DFT results

Within rev-vdW-DF2, the reaction Mo((CH3)3CN)2(N(CH3)2)2* → Mo(CH3C(CH2)(CH3)N)((CH3)3CN)(N(CH3)2)2* + H* on Mo(110) precovered with 9.1 H per nm² (1.75 nm² surface supercell) (remark: this method missed its lab check on clean surfaces' barriers) is found to have a forward activation barrier from the adsorbed reactant of 0.93 eV, an ETS − E(gas-phase reactant) of -3.23 eV and a ΔETS relative to the clean surface (gas-phase reference for both) of 0.68 eV.
A Cl atom (in Cl2HHf; bonded to Hf; one of 2 alike) of the adsorbed product of the step O-HfCl3* + H2 → O-HfHCl2* + HCl (earlier: HfCl4 binds at O-H and loses Cl as HCl) on α-cristobalite SiO2(101) with 4.9 single silanols per nm² (coverage 0.61 per nm²) was studied in PBEsol ΔSCF on r²SCAN+rVV10 geometries (remark: not checked against measurements; the product may have lower forms), where its Cl 2p3/2 core-level shift (CLS) from the line of Cl bound to Hf in gas-phase HfCl4 equals -1.48 eV.
Within rev-vdW-DF2, an ordered monolayer of the thiol C11H24S (R-SH → RS* + H*, R = undecyl, H* on a surface anion) on clean (-111) surface of monoclinic HfO2 (4.58 molecules/nm², 2 per cell) (remark: this kind of calculation missed its lab check; such changes were mostly too negative; protons moved, so the layer isn't quite the equation's product) is found to have a coating-induced work function change Δφ from the vacuum level shift under flat-band conditions of -0.82 eV.
Within r2SCAN, an O atom (bonded to 1 In and 2 Zn at 1.87 to 2.04 Å) in InGaZnO4 in the amorphous state (quenched structure 7, no defects) (remark: such values missed their lab check; a learned potential made the glass; the sign means little, as η is near 1) is found to have a ¹⁷O quadrupole coupling constant (C_Q) of -3.14 MHz and a quadrupolar asymmetry of 0.97.
Within r²SCAN molecular dynamics, one impact of a neutral 25 eV Ar atom on bromine-terminated silicon (100) in the 2×1 reconstruction (one Br at each end of every dimer) (incident along the normal, aimed at a point 0.1 Å from the highest Si atom, on a line that passes 0.77 Å from Br 2.1 Å above the top and 0.10 Å from Si at the top, slab at 0 K, at the moment of the greatest force on the projectile) (remark: one trajectory, not a mean) is found to have a force acting on the projectile of 38.7 eV/Å, a rNN(projectile–Br) of 1.66 angstrom, a projectile depth below the topmost host atom (negative if above) of -3.33 angstrom and an instantaneous projectile kinetic energy of 6.71 eV.
CH2C(CH)CH2 on O-precovered Ru(0001) (12.6 O/nm²) (1.59 nm² surface supercell) was studied in optB88-vdW//rev-vdW-DF2 (remark: the same calculation in rev-vdW-DF2 missed its lab check on clean surfaces), where its formation energy referenced to gas-phase CH4 and H2 equals 4.68 eV.
Within a mean-field microkinetic model on RPBE//rev-vdW-DF2 (worse than guessing on published processes), thermal ALD of RhAl on Al/Rh-terminated RhAl(110) from Rh(CH2CHCH2)3, then Al(CH3)3 (doses: 10 Pa for 2 s then 100 Pa for 10 s, with 5 s purges) (remark: this model missed its lab check; the model has no sink for the precursor's carbon, so any that stays limits growth; no growth of RhAl, with solid C favoured; that may be false, as this functional puts deposition too far uphill; not yet steady) is found to have a net Al GPC at 300 °C of 0.016 atoms/nm², a net Rh GPC at 300 °C of 0.00 atoms/nm², a net Al GPC at 400 °C of 0.014 atoms/nm² and a net Rh GPC at 400 °C of 0.00 atoms/nm².